{"formula": "Ti2N", "sg": "P4_2/mnm", "case": "In-for-N substitution, chemical potentials bounded by the elemental phases or spontaneous vacancy formation, competing compounds not considered", "xc": "optB86b-vdW on r²SCAN geometries", "remark": "not checked against measurements", "defect formation energy of dissolved In, Ti-rich chemical potentials, bulk In reference [eV]": 5.89, "defect formation energy of dissolved In, N-rich chemical potentials, bulk In reference [eV]": 10.24}
{"formula": "Cu", "sg": "Fm-3m", "case": "interstitial Br, most stable site, Br taken from Br2 gas", "xc": "RPBE on rescaled r²SCAN geometries", "remark": "not checked against measurements; the small cell strains the interstitial, raising its energy", "heat of solution without zero-point correction [eV]": 5.08, "solution energy including r2SCAN zero-point energy [eV]": 5.10}
{"formula": "IrO2", "sg": "P42/mnm", "case": "Ar trapped at a vacancy of O, Ar next to 3 Ir and 6 O, including the vacancy's formation, Ar taken from Ar gas, removed O referred to the pure element", "xc": "r²SCAN+rVV10 on rescaled r²SCAN geometries", "remark": "not checked against measurements", "heat of solution without zero-point correction [eV]": 8.44, "solution energy including r2SCAN zero-point energy [eV]": 8.49}
{"formula": "RuSi", "sg": "Pm-3m", "case": "Pd-for-Ru substitution", "xc": "PBEsol on r²SCAN geometries", "remark": "not checked against measurements; may not be converged with the cell's size", "heat of solution of palladium (references: bulk Pd and bulk Ru) [eV]": 1.42}
{"formula": "MoP", "sg": "P-6m2", "case": "Pt-for-Mo substitution, chemical potentials bounded by the elemental phases or spontaneous vacancy formation, competing compounds not considered", "xc": "optB86b-vdW on r²SCAN geometries", "remark": "not checked against measurements", "defect formation energy of dissolved Pt, Mo-rich chemical potentials, bulk Pt reference [eV]": 2.10, "defect formation energy of dissolved Pt, P-rich chemical potentials, bulk Pt reference [eV]": 0.72}
{"formula": "excess Pt atom in non-crystalline W4N", "case": "initially placed in the largest voids and relaxed, averaged over sites", "xc": "RPBE on r²SCAN geometries", "remark": "not checked against measurements; a learned potential made the glass; the glass settled further at some sites", "heat of solution relative to bulk Pt [eV]": -0.65}
{"formula": "Nb2N", "sg": "P-31m", "case": "Cr-for-Nb substitution, chemical potentials bounded by the elemental phases or spontaneous vacancy formation, competing compounds not considered", "xc": "RPBE on r²SCAN geometries", "remark": "not checked against measurements", "defect formation energy of dissolved Cr, Nb-rich chemical potentials, bulk Cr reference [eV]": 1.39, "defect formation energy of dissolved Cr, N-rich chemical potentials, bulk Cr reference [eV]": 0.17}
{"formula": "MoSi2", "sg": "I4/mmm", "case": "interstitial P atom, energetically most favorable site, gaseous P2 as the P reservoir", "xc": "RPBE on rescaled r²SCAN geometries", "remark": "not checked against measurements", "heat of solution without zero-point correction [eV]": 4.70, "solution energy including r2SCAN zero-point energy [eV]": 4.75}